With r²SCAN, we obtain for Ge2Te3 (space group P1) an average volume per atom of 38.0 Å³/atom. Calculations on MnPt2Se6 (space group C2/m) with r2SCAN+rVV10 (remark: the magnetic order is undecided) yield a largest site-resolved magnetic moment of 3.27 μ_B, a volume magnetization μ0M of 0.17 T, an abs(P(EF)) of 95 % and an energy advantage of parallel spin alignment over the best alternative arrangement of -3 meV per magnetic atom. Calculations on In2AsP (space group P-4m2) with r2SCAN+rVV10 yield a shear modulus of 31 GPa and an E of 80 GPa. With RPA, on RPBE's structures, we obtain for the (010) facet of Hf4N (space group Pmna) (sites: 2) a ΔE_ads of CO at the RPA level of -2.76 eV. Calculations on chalcopyrite CuGaTe2 (space group I-42d) with HSE06+D3 yield a net magnetization of 0.00 μ_B/atom. Calculations on MgNiAl4 (space group Pmma) with r²SCAN yield a shear modulus of 59 GPa and an E of 146 GPa. With r2SCAN+rVV10, we obtain for Y4As3 (space group R-3m) a volumetric mass density of 5.19 g/cc, an E_compound − E_competing phases of 55 meV atom⁻¹, an E_coh of 5.31 eV per atom and a density of states at the Fermi level of 0.38 per eV per atom. With r2SCAN+rVV10, we obtain for PbMgCdO4 (space group P4122) a bulk modulus K of 130 GPa.